BaSrTa4O12 (P2/m) was studied in HSE06 (remark: doubtful: the cell and its end members may not have kept one structure), where its ΔH_mix relative to BaTa2O6 (Pbam) and SrTa2O6 (Pbam) equals 3.917 meV per atom.